Simulation summary

* Hf3TiS2Se6 in P3m1, As substituting for Se (site 4 of 6), 1 in 18: r2SCAN+D3(BJ)-ATM+SOC (remark: doubtful: it includes the strain energy of another functional's geometry) substitution energy 2.2 eV
* InCu3Au4Sn4 in C2/m, (100) surface, 13.2 Å film: r2SCAN meta-GGA workfunction 4.5 eV
* Nb2Ru in I4/mmm: r2SCAN meta-GGA a-axis length 3.202 Å, lattice constant c 9.680 Å, theoretical density 9.598 g/cm³, average nearest-neighbor distance 2.761 Å, min. internuclear distance 2.761 Å
* Rb2NaIrBr6 (10-10) in P-3m1, film thickness 19.1 Å: r2SCAN meta-GGA CBM depth below vacuum 3.0 eV
* PtCuAl (11-20) in P-3m1, film thickness 6.4 Å: HSE06 hybrid DFT (remark: doubtful) D(E) averaged from about 0.2 eV below to about 0.2 eV above E_F 0.374 states/eV per atom
* Hf2Zr2S5Te3 in P1, neutral Te vacancy defect (Vac_Te) (site 3 of 3), vs. pure elements, 24 atoms/cell: PET-MAD-S 1.6 (machine-learned potential) (remark: doubtful: it includes the strain energy of another functional's geometry) ΔE_f 3.1 eV
* AgGeTaO5 in C2/c, neutral Ag vacancy defect (Vac_Ag), vs. pure elements, 32 atoms/cell: DFT (PBEsol) ΔE_f 0.3 eV
* Ba3SiO5 in I4/mcm, B at the Si position (B_Si), 1/8 substitution: r2SCAN meta-GGA total spin moment per cell 1 μB, largest on-site spin moment 0.079 μB
* Ti3InAl2 in P4/mmm: DFT-LDA D(E) averaged from about 0.2 eV below to about 0.2 eV above E_F 0.899 states/eV per atom
* CaInGaF6 in P312, neutral Li interstitial (Li_i), vs. pure elements, 27 atoms/cell: SCAN+rVV10 (remark: doubtful: it includes the strain energy of another functional's geometry) ΔE_f -1.4 eV
* CsFeI4 in P1: r2SCAN meta-GGA total spin moment per cell 20 μB, largest on-site spin moment 3.687 μB
* MoPt in Pmma: MACE-MPA-0 (machine-learned potential) V/N 15 A^3/atom
* NbSi4C5 in I-4m2, neutral Si-on-Nb antisite defect (Si_Nb), 50-atom simulation cell: r2SCAN meta-GGA (remark: doubtful: the cells may differ in a second way, such as a distortion that only some of them made, so their differences needn't come from the stated change) D(E) averaged from about 0.4 eV below to about 0.4 eV above E_F 0.137 states/eV per atom
* YRu2Ga2C in P4/mmm, Cu substituting for Ru, 1 in 8: HSE06 hybrid DFT D(E) averaged from about 0.4 eV below to about 0.4 eV above E_F 0.327 states/eV per atom
* triclinic NbS3, Cd at the Nb position (Cd_Nb) (site 1 of 2), 1/8 substitution: HSE06+D3(BJ) (remark: doubtful: it includes the strain energy of another functional's geometry) substitution energy 4.0 eV
* BaTiO3 (001) in C2/c, film thickness 11.9 Å: HSE06 hybrid DFT specific surface energy 0.6 J m-2
* Mn2Bi3 in R-3c: HSE12 computed band gap 0.0 eV
* NaMg2AlSe4 in I-42m: r2SCAN meta-GGA electron effective mass m* 0.23 mₑ
* Au4Cu4Ge in I4/mmm, (001) surface, 5.7 Å film: r2SCAN+SOC (remark: doubtful: it includes the strain energy of another functional's geometry) specific surface energy 1.1 J m-2
* ZrSnO4 in C2/c: TASK computed band gap 5.0 eV
* CsPbI3 in Cmcm: DFT-LDA computed direct gap E_g,dir 2.260 eV
* PtNi5 (110) in P4/mmm, film thickness 3.6 Å: r2SCAN meta-GGA average nearest-neighbor distance 2.359 Å, separation of the film's two opposite outermost atomic planes 1.947 Å, min. internuclear distance 2.315 Å
* Ti3Ir2Si3 in Cmcm, neutral Ti vacancy (10-fold site), 48-atom cell, from the pure elements: optB88-vdW (remark: doubtful: it includes the strain energy of another functional's geometry) ΔE_f 3.0 eV
* NiCuZnAl in P4mm, neutral Cu-on-Zn antisite defect (Cu_Zn), 32-atom simulation cell: DFT (PBEsol) D(E) averaged from about 0.4 eV below to about 0.4 eV above E_F 0.358 states/eV per atom
* ScAl5N6 in P-4m2, neutral N vacancy (site 2 of 3), 48-atom cell: DFT (PBEsol) (remark: doubtful: the cell isn't fully relaxed) total spin moment per cell 0.097 μB, largest on-site spin moment 0.004 μB
* Nb4NiAs in P4/mcc, neutral As vacancy defect (Vac_As), 24-atom simulation cell: r2SCAN meta-GGA average outward movement of the atoms coordinating the defect site -0.055 Å, largest displacement magnitude among host-lattice atoms 0.338 Å
* Ti5NbIr6 in Immm, neutral Ir vacancy defect (Vac_Ir) (next to 5 Ir, 2 Nb and 6 Ti), vs. pure elements, 24 atoms/cell: DFT (PBEsol) ΔE_f 3.0 eV
* NbW2Mo4 in Fmmm, (110) surface, 3.9 Å film: DFT-LDA workfunction 4.1 eV
* Ti2InN MAX phase (10-10), film thickness 10.6 Å: DFT (PBEsol) workfunction 3.6 eV
* stannite Cu2ZnSiTe4 in I-42m, Sn substituting for Cu, 1 in 8: DFT (PBEsol) computed HOMO-LUMO energy gap ΔE_HL 0.000 eV
* Hf2Zn2Ga in P4/mbm: SevenNet-l3i5 (machine-learned potential) min. optical phonon freq. at Γ (imag. as negative) 36.44 cm^-1
* WSTe, Bi at the Te position (Bi_Te) in a sheet, 1/12 substitution: r2SCAN meta-GGA total spin moment per cell 1 μB, largest on-site spin moment 0.178 μB